Simulation summary

SrCo2(AsO4)2 in No. 2 by HSE06 -> calculated minimum direct band gap 4.11 eV
PbHS in No. 14 by HSE06 -> calculated minimum direct band gap 2.42 eV, bandgap calculated with spin–orbit coupling (SOC) 1.96 eV, calculated minimum direct band gap with spin-orbit coupling 1.99 eV
Ba2YWO6 in C2/m by HSE06 -> calculated minimum direct band gap 0.93 eV
KLiBr2 in No. 63 by HSE06 -> calculated minimum direct band gap 5.64 eV, bandgap calculated with spin–orbit coupling (SOC) 5.55 eV
MgNiP2O7 in No. 2 by HSE06 -> calculated minimum direct band gap 5.11 eV
SrYCuSe3 in No. 11 by r²SCAN+rVV10 -> calculated minimum direct band gap 0.85 eV
C14H14FeO7 in P21 by HSE06 -> calculated minimum direct band gap 4.62 eV, bandgap calculated with spin–orbit coupling (SOC) 4.62 eV
CaZnOSe in P63mc by HSE06 -> calculated minimum direct band gap 3.25 eV, bandgap calculated with spin–orbit coupling (SOC) 3.11 eV, calculated minimum direct band gap with spin-orbit coupling 3.11 eV
Li3Ca2PaS6 in No. 12 by HSE06 -> calculated minimum direct band gap 3.40 eV, bandgap calculated with spin–orbit coupling (SOC) 3.33 eV, calculated minimum direct band gap with spin-orbit coupling 3.34 eV
PrGdCu2O2Se2 in P4mm by HSE06 (remark: 4f levels left out) -> calculated minimum direct band gap 2.46 eV
CuMgF4 in No. 140 by HSE06 -> calculated minimum direct band gap 5.42 eV
TlLa2InO6 in No. 14 by r2SCAN -> calculated minimum direct band gap 2.14 eV, bandgap calculated with spin–orbit coupling (SOC) 2.13 eV
CsP7 in No. 57 by HSE06 -> calculated minimum direct band gap 1.90 eV, bandgap calculated with spin–orbit coupling (SOC) 1.90 eV
Ba2CeRhO6 in Fm-3m by HSE06 -> calculated minimum direct band gap 1.64 eV
C19H11N3 in P-1 by HSE06 -> calculated minimum direct band gap 2.51 eV, bandgap calculated with spin–orbit coupling (SOC) 2.47 eV
FeV(PO4)2 in No. 1 by r²SCAN+U -> calculated minimum direct band gap 0.54 eV
LiIn5Cl6 in No. 12 by HSE06 -> calculated minimum direct band gap 1.34 eV, bandgap calculated with spin–orbit coupling (SOC) 1.06 eV
Rb3SeF in Pm-3m by HSE06 -> calculated minimum direct band gap 3.03 eV, bandgap calculated with spin–orbit coupling (SOC) 2.91 eV, calculated minimum direct band gap with spin-orbit coupling 2.91 eV
C24H24Cl2CuN8O10 in No. 2 by HSE06 -> calculated minimum direct band gap 3.37 eV
Ho2CuGe4O12 in No. 2 by HSE06 (remark: 4f levels left out) -> calculated minimum direct band gap 4.60 eV
Rb3TlMn2Br8 in No. 164 by HSE06 -> calculated minimum direct band gap 4.49 eV, bandgap calculated with spin–orbit coupling (SOC) 4.18 eV
NaPtNpO6 in No. 163 by HSE06 -> calculated minimum direct band gap 2.13 eV, bandgap calculated with spin–orbit coupling (SOC) 1.88 eV, calculated minimum direct band gap with spin-orbit coupling 1.88 eV
FePO4 in Pbca by HSE06 -> calculated minimum direct band gap 4.26 eV
Na3AsSO3·7H2O in P21 by HSE06 -> calculated minimum direct band gap 5.10 eV, bandgap calculated with spin–orbit coupling (SOC) 5.09 eV